Simulation summary

- Co$_{2}$La$_{2}$Mg (#127), substitutional rhodium impurity at the cobalt site (Rh$_{Co}$), sublattice concentration 1/12: r2SCAN a 7.747 Å, c 3.991 Å, average distance from the dopant site to its nearest neighbor 2.560 Å, volume change per atom 7.400 %